| crystal | symmetry | functional | result |
|---|---|---|---|
| Pr4Zn3Si5 | P-6m2, #187 | DFT (r2SCAN) | decomposition energy ΔEd (compound minus competing phases) 4 meV per atom; density of states at the Fermi level 0.34 per eV per atom |
| MnCuAs | Pnma | DFT (r2SCAN) | bulk modulus B 94 GPa |